Formula; Symmetry; Theory; B0 [GPa]
AgBe4Au7O16; C2/m; r2SCAN+rVV10; 140